Simulation summary

## sulfur impurity at the Σ5 (210)[001] symmetric tilt boundary in fcc copper, dopant on Cu site, 1.17 dopant atoms/nm²
r2SCAN results
shortest S-Cu distance: 2.22 Å
Bader charge of the S solute: -0.81 e
expansion normal to the boundary, relative to the clean one: 0.03 Å